Calculated properties

When hexagonal BaRh3B2 (P6/mmm, hexagonal) is calculated with SevenNet-0 (machine-learned potential), the softest optical mode frequency at q = 0 (negative if unstable) is 67.62 cm-1. We ran r2SCAN on AgHg2GaTe4 (I-42m) and found that its softest optical mode frequency at q = 0 (negative if unstable) is 22.09 cm-1. We ran r2SCAN on Rb4TlF5 (I4) and found that its softest optical mode frequency at q = 0 (negative if unstable) is 49.55 cm-1, its average high-frequency dielectric constant is 2.349, its static refractive index n(0) averaged over directions is 1.532 and its optical birefringence (extraordinary minus ordinary) is 0.009. When VRuIr2O8 (Immm) is calculated with PBEsol (remark: doubtful), the softest optical mode frequency at q = 0 (negative if unstable) is 106.5 cm-1. When tetragonal MgNi2B2 (I4/mmm, tetragonal) is calculated with PBEsol, the softest optical mode frequency at q = 0 (negative if unstable) is 219.9 cm-1, the ρph(300 K) in the ab plane is 15.58 μΩ·cm, the phonon-limited resistivity along the c axis at 300 K is 12.40 μΩ·cm, the λ is 0.399 and the conduction-electron mean free path at 300 K is 6.210 nm. We ran r2SCAN on tetragonal Ba2H2BrI (P4mm, tetragonal) and found that its softest optical mode frequency at q = 0 (negative if unstable) is 55.84 cm-1, its average high-frequency dielectric constant is 3.852, its static refractive index n(0) averaged over directions is 1.963 and its optical birefringence (extraordinary minus ordinary) is -0.017. When triclinic RbPCl3F (P1, triclinic) (on the lattice of RbAsCl3F) is calculated with PBEsol, the softest optical mode frequency at q = 0 (negative if unstable) is 38.84 cm-1. When trigonal Zn2LaS3 (P-3m1, trigonal) is calculated with r2SCAN, the softest optical mode frequency at q = 0 (negative if unstable) is -37.98 cm-1.